First-principles data

Calculations on a (10-10)-oriented film of strontium (~11 Å thick) with DFT (PBEsol) (remark: doubtful: the average over energy may be far from the value at the Fermi level itself, and can even change the other way) yield a DOS within ~0.2 eV of EF of 1.508 states/eV per atom.

Calculations on the monoclinic ordered Hf0.25Ti0.75N (010) surface [No. 12] (film 7.7 angstroms in thickness) with DFT (PBE) yield a DOS within ~0.2 eV of EF of 0.570 states/eV per atom.

With WC, we obtain for a (100)-oriented film of Zr4PtZn (film thickness ca. 11 Å, Miller indices {001} in the underlying tetragonal lattice, Ti substitution at the outermost Zr positions) a DOS within ~0.2 eV of EF of 1.277 states/eV per atom, a spin polarization P close to the Fermi level of 6.33 % and a maximum atom-resolved spin moment of 0.399 μ_B.

With DFT (PBEsol), we obtain for the tetragonal Ti2AgZn (110) surface [No. 123] (film 6.0 angstroms in thickness) a DOS within ~0.2 eV of EF of 1.329 states/eV per atom, a spin polarization P close to the Fermi level of -5.10 % and a maximum atom-resolved spin moment of 0.109 μ_B.

Calculations on the trigonal ordered W0.5Mo0.5N (11-20) surface [No. 156] (film 8.7 angstroms in thickness) with DFT (PBE) yield a DOS within ~0.2 eV of EF of 0.553 states/eV per atom.

Calculations on the tetragonal TiNbO4 (100) surface [No. 119] (film 3.9 angstroms in thickness) with DFT (PBE) yield a DOS within ~0.2 eV of EF of 0.441 states/eV per atom.

Calculations on monoclinic NiCu [No. 12] with WC yield a DOS within ~0.2 eV of EF of 1.049 states/eV per atom, a Fermi-surface average of vF of 2.413 10⁵ m/s, a spin polarization P close to the Fermi level of -47.05 % and a maximum atom-resolved spin moment of 0.250 μ_B.

Calculations on MnFeCo [P3m1] with DFT (PBEsol) (remark: doubtful) yield a DOS within ~0.2 eV of EF of 1.362 states/eV per atom, a Fermi-surface average of vF of 2.896 10⁵ m/s, a spin polarization P close to the Fermi level of -3.58 % and a maximum atom-resolved spin moment of 0.828 μ_B.

Calculations on a (0001)-oriented film of ruthenium (ca. 9 Å thick, outermost ruthenium exchanged for molybdenum) with DFT (PBE) yield a DOS within ~0.2 eV of EF of 0.917 states/eV per atom.

With DFT (PBE), we obtain for hexagonal copper(II) selenide [No. 194] a DOS within ~0.2 eV of EF of 0.648 states/eV per atom.

Calculations on the (110) surface of ScTaMnCo [P4mm] (4.3 Å film) with DFT (PBEsol) (remark: doubtful) yield a DOS within ~0.2 eV of EF of 1.177 states/eV per atom.

With optB86b-vdW, we obtain for orthorhombic PdNiGe2 [No. 31] a DOS within ~0.2 eV of EF of 0.263 states/eV per atom.